First-principles data

## isolated neutral Ca–Fe diatomic system, ΔE = E<sub>pair</sub> − ΣE_atom, lowest electronic state identified
scalar-relativistic MP2 results
remark: not checked against measurements
V(r = 0.5 Å): 991.9 eV
V(r = 0.6 Å): 529.6 eV
V(r = 0.7 Å): 284.7 eV
V(r = 0.8 Å): 160.5 eV
V(r = 0.9 Å): 94.33 eV
V(r = 1 Å): 56.27 eV